Computed values

## rutile TiO$_2$, I$\bar{4}$ film in (001) orientation, strained +2% along both in-plane directions
r2SCAN+rVV10 results
remark: not checked against measurements; its symmetry isn't settled
average bond length at the Ti sites: 1.957 Å
d$_{min}$ of Ti bonds: 1.886 Å
effective coordination number (ECN) of titanium: 5.8
maximum Ti displacement from the ideal position: 0.11 Å
maximum O displacement from the ideal position: 0.01 Å